First-principles data

We ran r2SCAN on r2SCAN+rVV10 geometries on a slab model of the monoclinic HfO<sub>2</sub> (001) surface (P21/c, free-standing, 6 cation layers) (2×1 cell, bare, doped with 2 La for Hf and 1 O vacancy per 53 Å² cell, dopants in the outermost cation layer) (remark: not checked against measurements; includes a lasting rearrangement of the host) and found that its energy of solution of lanthanum from hexagonal La<sub>2</sub>O<sub>3</sub>, forming monoclinic HfO<sub>2</sub> is -0.905 eV per La and its doping-induced change in the vacuum level difference (dopant-side surface minus opposite surface) is -1.83 eV.